{"compound": "VWMoSi6", "space_group": "Fmm2", "method": "DFT (PBEsol)", "formation energy from the elements [eV per atom]": -0.5}
{"compound": "InAl2PAs2", "space_group": "I-4m2", "method": "DFT-LDA", "incompressibility [GPa]": 75}